{"compound": "low-density non-crystalline InGaZnO4 (mass density 5.24 g/cm³)", "system": "Zn atom (neighbours O at 1.85, 1.92, 2.02 and 2.19 Å; nearest metal Zn at 2.76 Å; 2.3 Å from the defect) at an O vacancy (charge +2; the missing O was bonded to 2 In and 2 Zn; nearest metals In at 2.0 Å, Zn at 2.2 Å, Zn at 2.3 Å, Ga at 3.4 Å and Ga at 3.8 Å)", "method": "LAK ΔSCF on r2SCAN geometries", "remark": "not checked against measurements; a learned potential made the glass; includes a lasting rearrangement of the glass; without the cell's charged background, about 0.2 eV higher per unit of positive charge", "core-level Zn 2p binding-energy shift (relative to its element's mean in the defect-free film) [eV]": 0.80}